Calculated properties

When SrHfIr₂Al(100) surface [I4̄m2, #119] (film 17.0 angstroms in thickness) is calculated with r²SCAN, the vacuum work function is 3.56 eV.
When NbPtGe(010) surface [Pnma, #62] (film 7.9 angstroms in thickness) is calculated with HSE06, the vacuum work function is 4.43 eV.
We ran r2SCAN+SOC on Hf₅N₄(100) surface [I4/m, #87] (film 10.6 angstroms in thickness) and found that its vacuum work function is 2.80 eV.
When the (10-10) surface of MnFeAs [P-62m] (16.1 Å film) is calculated with r²SCAN, the vacuum work function is 4.23 eV.
When Ca₂Pd₂Bi(010) surface [C2/c, #15] (film 8.5 angstroms in thickness) is calculated with r2SCAN+SOC, the vacuum work function is 3.46 eV.
When a slab model of the (101̄0) surface of Zr₆AlAs₂ (thickness: approx. 13 Å, indexing: ordered cell, substitution: Ti for outermost Zr) is calculated with PBEsol, the vacuum work function is 3.65 eV.
We ran LDA on ScNiCu(100) surface [Cmcm, #63] (film 5.9 angstroms in thickness) and found that its vacuum work function is 3.83 eV.
We ran HSE06 on Mg₃La₃PdIn₂(101̄0) surface [P6̄2m, #189] (film 6.6 angstroms in thickness) and found that its vacuum work function is 2.64 eV.
We ran PBEsol on TaRh₂(100) surface [Cmmm, #65] (film 7.8 angstroms in thickness) and found that its vacuum work function is 4.71 eV.
We ran r²SCAN on a (10-10) film of Ca2Pd4InSn (about 8 Å thick) and found that its vacuum work function is 3.46 eV.
When a (100) film of RhCo2Pt (about 7 Å thick, with Ni for the outermost Co) is calculated with HSE06 (remark: doubtful), the vacuum work function is 4.64 eV.
We ran PBEsol on CrPdAs(001) surface [Pnma, #62] (film 3.8 angstroms in thickness) and found that its vacuum work function is 4.34 eV.